r2SCAN+rVV10 with HSE06 band edges predicts that single-layer tungsten diselenide on an iron(110) electrode (remark: this method failed a lab check: a barrier's change between two contacts, against spectra) has an electron barrier of 0.785 eV and a hole barrier of 0.964 eV.

r2SCAN+rVV10 with HSE06 band edges gives RuGa<sub>2</sub>(010) covered by aluminum(111) (remark: this method failed a lab check: a barrier's change between two metals on one substrate) an electron barrier of 0.374 eV and a hole barrier of 0.216 eV.

r2SCAN+rVV10 with HSE06 band edges predicts that barium sulfide (100) covered by lanthanum antimonide (100) (remark: this method failed a lab check: a barrier's change between two metals on one substrate) has an electron barrier of 0.423 eV and a hole barrier of 2.64 eV.

r2SCAN+rVV10 with HSE06 band edges gives zinc silicate (11-20) covered by calcium(110) (remark: this method failed a lab check: a barrier's change between two metals on one substrate) an electron barrier of 0.615 eV and a hole barrier of 4.24 eV.

r2SCAN+rVV10 with HSE06 band edges predicts that I41md TaAs(001) on P42/nmc ZrO2(001) (remark: this method failed a lab check: a barrier's change between two metals on one substrate) has an electron barrier of 0.807 eV and a hole barrier of 4.89 eV.

r2SCAN+rVV10 with HSE06 band edges gives BaB<sub>2</sub>Se<sub>6</sub>(001) covered by scandium monosulfide (100) (remark: this method failed a lab check: a barrier's change between two metals on one substrate) an electron barrier of 1.04 eV and a hole barrier of 1.55 eV.

r2SCAN+rVV10 with HSE06 band edges gives gallium arsenide (110) covered by TmIn<sub>3</sub>(110) (remark: this method failed a lab check: a barrier's change between two metals on one substrate; 4f levels left out) an electron barrier of 0.767 eV and a hole barrier of 0.539 eV.

r2SCAN+rVV10 with HSE06 band edges gives Fm-3m AcH2(110) on F-43m GaSb(110) (remark: this method failed a lab check: a barrier's change between two metals on one substrate) an electron barrier of 0.165 eV and a hole barrier of 0.449 eV.

r2SCAN+rVV10 with HSE06 band edges gives potassium zinc fluoride (110) covered by LiPb(01-12) (remark: this method failed a lab check: a barrier's change between two metals on one substrate) an electron barrier of 0.848 eV and a hole barrier of 5.53 eV.

r2SCAN+rVV10 with HSE06 band edges gives P-62m TaN(10-11) on Pa-3 SrN2O6(100) (remark: this method failed a lab check: a barrier's change between two metals on one substrate) an electron barrier of 1.35 eV and a hole barrier of 4.43 eV.

r2SCAN+rVV10 with HSE06 band edges gives La<sub>4</sub>Ti<sub>3</sub>O<sub>12</sub>(0001) covered by hafnium(0001) (remark: this method failed a lab check: a barrier's change between two metals on one substrate) an electron barrier of 0.344 eV and a hole barrier of 4.15 eV.

r2SCAN+rVV10 with HSE06 band edges predicts that calcium oxide (100) covered by Pd<sub>3</sub>Te<sub>2</sub>(010) (remark: this method failed a lab check: a barrier's change between two metals on one substrate) has an electron barrier of 3.02 eV and a hole barrier of 2.30 eV.

r2SCAN+rVV10 with HSE06 band edges gives P63/mmc Co(0001) on Pnma ScAlO3(110), fit 2 (remark: this method failed a lab check: a barrier's change between two metals on one substrate) an electron barrier of 2.24 eV and a hole barrier of 4.29 eV.

r2SCAN+rVV10 with HSE06 band edges gives Fm-3m Cu(111) on F-43m CdTe(110) (remark: this method failed a lab check: a barrier's change between two metals on one substrate) an electron barrier of 0.232 eV and a hole barrier of 1.06 eV. When Cu on CdTe is measured, the Schottky barrier for electrons is 0.82 eV (300 K, n-type; average where reported values spread) and the Schottky barrier for holes is 0.95 eV.

r2SCAN with HSE06 band edges predicts that CaGe on Si(111) has an electron barrier of 0.648 eV and a hole barrier of 0.471 eV.

r2SCAN+rVV10 with HSE06 band edges predicts that beryllium telluride (110) covered by SrTl(110) (remark: this method failed a lab check: a barrier's change between two metals on one substrate) has an electron barrier of 1.11 eV and a hole barrier of 1.28 eV.

r2SCAN+rVV10 with HSE06 band edges predicts that barium sulfide (100) covered by hexagonal lanthanum(0001) (remark: this method failed a lab check: a barrier's change between two metals on one substrate) has an electron barrier of 0.227 eV and a hole barrier of 2.84 eV.

r2SCAN+rVV10 with HSE06 band edges gives calcium sulfide (100) covered by LaNi<sub>2</sub>(100) (remark: this method failed a lab check: a barrier's change between two metals on one substrate) an electron barrier of 0.392 eV and a hole barrier of 3.00 eV.

r2SCAN+rVV10 with HSE06 band edges gives copper indium oxide (01-12) covered by discandium carbide (01-11) (remark: this method failed a lab check: a barrier's change between two metals on one substrate) an electron barrier of -0.0692 eV and a hole barrier of 1.76 eV.

r2SCAN with HSE06 band edges predicts that vanadium nitride/gallium arsenide (110) (remark: this method failed a lab check: a barrier's change between two contacts on one III–V crystal; this method failed a lab check: a barrier's change between two nitrides or other such compounds on Si or Ge) has an electron barrier of 0.675 eV and a hole barrier of 0.550 eV.

r2SCAN+rVV10 with HSE06 band edges predicts that Ga<sub>2</sub>AsP(100) [zincblende (110)] covered by Pt<sub>3</sub>Ge(112) (remark: this method failed a lab check: a barrier's change between two metals on one substrate) has an electron barrier of 1.35 eV and a hole barrier of 0.405 eV.

r2SCAN+rVV10 with HSE06 band edges predicts that cubic lanthanum oxide (110) covered by LaPt<sub>2</sub>(110) (remark: this method failed a lab check: a barrier's change between two metals on one substrate) has an electron barrier of 1.22 eV and a hole barrier of 3.69 eV.

r2SCAN+rVV10 with HSE06 band edges predicts that copper tantalum telluride (100) covered by hexagonal niobium nitride (10-12) (remark: this method failed a lab check: a barrier's change between two metals on one substrate) has an electron barrier of 0.502 eV and a hole barrier of 1.13 eV.

r2SCAN with HSE06 band edges predicts that Zr<sub>5</sub>Si<sub>3</sub>/silicon(111) has an electron barrier of 0.423 eV and a hole barrier of 0.696 eV.